amorphous multicomponent oxide with In, Ga and Zn cations in a mole ratio of 1:4:1, Ga atom (with a share of the trapped electrons; neighbours O at 1.86 and 1.94 Å; H at 2.15 Å; nearest metal Zn at 2.40 Å; 2.15 Å from the defect) at an O vacancy holding one H (charge -1; as H on metal; the missing O was bonded to 3 Ga; nearest metals Ga at 1.8 Å, Ga at 2.2 Å, Ga at 2.4 Å, Ga at 2.8 Å and Zn at 3.2 Å); r2SCAN (remark: not checked against measurements; a learned potential made the glass; it may ionize in a larger cell; metals trap two of the electrons, and in HSE06 such forms are almost never as stable as charge +1; without the cell's charged background, about 0.2 eV higher per unit of positive charge; with the core hole its sign may differ); Ga 1s binding energy shift in the initial-state approximation, relative to the Ga mean in the pristine film -0.32 eV; initial-state Ga 1s core-level binding energy shift relative to the same atom in the defect-free structure -0.56 eV
amorphous InGaZnO4 (cooled at 3 K/ps), Ga atom (bonded to 4 O; 2.97 Å from the defect) at an O vacancy (charge 0; the missing O was bonded to 2 In and 1 Zn; nearest metals In at 1.8 Å, In at 1.9 Å, Zn at 2.0 Å, Ga at 3.0 Å and Zn at 3.4 Å); r2SCAN (remark: not checked against measurements; a learned potential made the glass; with the core hole its sign may differ); Ga 1s binding energy shift in the initial-state approximation, relative to the Ga mean in the pristine film 0.51 eV; initial-state Ga 1s core-level binding energy shift relative to the same atom in the defect-free structure 0.29 eV